First-principles data

Sc3C [Immm, #71]; PET-OMAD-S (machine-learned potential); volume: 19.0 Å³ per atom
Zn3HgCd2Te6 [Pm, #6], neutral Te vacancy defect (site 2 of 6), 24-atom cell; HSE; calculated widest gap near the Fermi level: 1.633 eV; calculated gap between filled and empty levels: 1.633 eV